Task: estimate the rev-vdW-DF2 result for I in place of one Sc atom 4.9 Å below the Al/Sc-terminated Al3Sc(111) surface.
Answer: height of I above the clean surface's top atoms -4.33 Å, displacement of I from the lattice site 0.79 Å, distance from I to the nearest Al 2.69 Å, distance from I to the nearest Sc 3.18 Å, Bader charge of I -1.30 e and largest displacement of a host atom 0.47 Å

Q: What does rev-vdW-DF2 give for I-substituted Cu(111) (one host atom replaced in the top layer) (I relaxes off the site)?
A: The height of I above the clean surface's top atoms is 1.55 Å, the displacement of I from the lattice site is 1.55 Å, the distance from I to the nearest Cu is 2.97 Å, the Bader charge of I is -0.28 e and the largest displacement of a host atom is 0.04 Å.

Q: What does rev-vdW-DF2 give for I in place of one Al atom 5.3 Å below the Al-terminated Al3Ta(110) surface?
A: The height of I above the clean surface's top atoms is -5.23 Å, the displacement of I from the lattice site is 0.11 Å, the distance from I to the nearest Ta is 2.82 Å, the distance from I to the nearest Al is 2.84 Å, the Bader charge of I is -1.00 e and the largest displacement of a host atom is 0.30 Å.

Task: estimate the rev-vdW-DF2 result for substitutional I on one Si site 4.4 Å below the Si-terminated (112) surface of tetragonal MoSi2.
Answer: height of I above the clean surface's top atoms -4.26 Å, displacement of I from the lattice site 0.10 Å, distance from I to the nearest Mo 2.60 Å, distance from I to the nearest Si 2.76 Å, Bader charge of I -0.28 e and largest displacement of a host atom 0.38 Å